DFT results

* LaPd₂GeSb (P4/nmm), (112) facet: r²SCAN surface energy 1.0 J/m²
* LiSb₃O₄Cl₂ (Amm2), (104) facet: r2SCAN+rVV10 surface energy 0.5 J/m²